Within DFT-r2SCAN, RbAgHgSe₂ (C2/m) is found to have a formation enthalpy of -0.61 eV/atom. Within DFT-PBEsol, BaCuSbTe3 (P21/m) is found to have a formation enthalpy of -0.63 eV/atom.